{"compound": "Au2Ga2Se3Te", "space_group": "P3m1", "system": "on the lattice of In2Ga2Se3Te", "method": "PBE+D3(BJ)", "DOS within ~0.2 eV of EF [states/eV per atom]": 0.547}
{"compound": "NdNi2GaAl2", "space_group": "Cmcm", "method": "DFT (PBE)", "cell length a [Å]": 9.980, "b lattice parameter [Å]": 7.838, "cell parameter along the c axis [Å]": 5.130}
{"compound": "SrCa3Zn2As4", "space_group": "Amm2", "method": "DFT (PBEsol)", "remark": "doubtful: the gap is so narrow that the bands may be inverted", "electron effective mass m* [m0]": 0.62}
{"compound": "CaCoCO2", "space_group": "P4/mmm", "method": "DFT (PBE)", "E_form [eV atom⁻¹]": -0.64}
{"compound": "YSc2N3", "space_group": "C2/c", "method": "DFT-LDA", "remark": "doubtful: it includes the strain energy of another functional's geometry", "E_form [eV atom⁻¹]": -2.27}
{"compound": "SrCaHf2O6", "space_group": "I-42m", "system": "ε_biax = -3.6% in the (001) plane", "method": "r2SCAN meta-GGA", "relative change in the (001) interplanar spacing [%]": 1.962}
{"compound": "SnGeSi6", "space_group": "P1", "system": "P1 chemical order, 56% hetero-pairs", "method": "DFT (PBEsol)", "remark": "doubtful: it includes the strain energy of another functional's geometry", "energy per atom referenced to the Cm atomic arrangement [meV per atom]": 1.390}
{"compound": "Sn2GeSiO8", "space_group": "Pm", "system": "ε_biax = +1.5% in the (001) plane", "method": "rigid-ion Morse (force field)", "strain energy [meV per atom]": 5.225, "avg. in-plane stress (+ = tension) [GPa]": 5.306}
{"compound": "Mg4OsN4", "space_group": "P-43m", "method": "DFT-LDA", "remark": "doubtful", "net magnetic moment μ [μB/atom]": 0.00}
{"compound": "B1 AgCl", "system": "ε_biax = +0.8% in the (111) plane", "method": "GFN1-xTB (tight binding)", "remark": "doubtful", "directional harmonic mean hole mass ⟨1/mh*⟩⁻¹ [m0]": 0.924}
{"compound": "Co6GeSi5", "space_group": "Pmm2", "method": "DFT (PBEsol)", "atomic volume [A^3/atom]": 11.1}
{"compound": "AgCuSn", "space_group": "I4/mmm", "system": "uniaxial strain ε = +2% along [110]", "method": "DFT (PBE)", "DOS within ~0.2 eV of EF [states/eV per atom]": 0.346, "strain energy [meV per atom]": 1.467, "tension-positive uniaxial stress [GPa]": 0.976}
{"compound": "Ni2GeTi", "space_group": "Pmmn", "method": "MACE-MPA-0 (machine-learned potential)", "E_form [eV atom⁻¹]": -0.51}
{"compound": "Au4NCl", "space_group": "I-4m2", "method": "PET-OMAD-S (machine-learned potential)", "C11 [GPa]": 107.2, "C12 [GPa]": 132.2, "C13 [GPa]": 90.64, "C33 [GPa]": 130.7, "C44 [GPa]": -12.26}
{"compound": "HfSSe", "system": "2D sheet", "method": "DFT-LDA", "remark": "doubtful", "CBM depth below vacuum [eV]": 5.30}
{"compound": "ZrPCl", "space_group": "P3m1", "system": "ε_biax = -1.6% in the (0001) plane", "method": "PBE+D3(BJ)", "atomic volume [A^3/atom]": 22.3}